Simulation summary

DFT-r2SCAN gives Co at the Ti position (Co$_{\mathrm{Ti}}$) in TiSi$_2$ [Cmcm] (remark: not checked against measurements) a ΔE$_f$ relative to the most stable Co site (Ti-rich limit set by E$_f$ = 0 for a native defect) of 2.79 eV, a ΔE$_f$ relative to the most stable Co site (Si-rich limit set by E$_f$ = 0 for a native defect) of 0.00 eV and an E$_f$ − E$_f$,min for Co sites at mid-range chemical potentials of 0.97 eV.
RPBE gives Co at the Al position (Co$_{\mathrm{Al}}$) in Al$_3$Zr [I4/mmm] (the 4c Al site, D023 structure) (remark: not checked against measurements) a ΔE$_f$ relative to the most stable Co site (Al-rich limit set by E$_f$ = 0 for a native defect) of 0.93 eV, a ΔE$_f$ relative to the most stable Co site (Zr-rich limit set by E$_f$ = 0 for a native defect) of 0.00 eV and an E$_f$ − E$_f$,min for Co sites at mid-range chemical potentials of 0.00 eV.
RPBE predicts that Co at the Cu position (Co$_{\mathrm{Cu}}$) in CuAl [C2/m] (the 4i Cu site whose nearest neighbor is Al at 2.38 Å, cell with β = 125°) (remark: not checked against measurements) has a ΔE$_f$ relative to the most stable Co site (Cu-rich limit set by E$_f$ = 0 for a native defect) of 0.00 eV, a ΔE$_f$ relative to the most stable Co site (Al-rich limit set by E$_f$ = 0 for a native defect) of 0.00 eV and an E$_f$ − E$_f$,min for Co sites at mid-range chemical potentials of 0.00 eV.
DFT-PBEsol gives Co at the Mo position (Co$_{\mathrm{Mo}}$) in Mo$_3$Si [Pm$\bar{3}$n] (remark: not checked against measurements; it's magnetic in only some functionals) a ΔE$_f$ relative to the most stable Co site (Mo-rich limit set by E$_f$ = 0 for a native defect) of 2.05 eV, a ΔE$_f$ relative to the most stable Co site (Si-rich limit set by E$_f$ = 0 for a native defect) of 0.00 eV and an E$_f$ − E$_f$,min for Co sites at mid-range chemical potentials of 0.19 eV.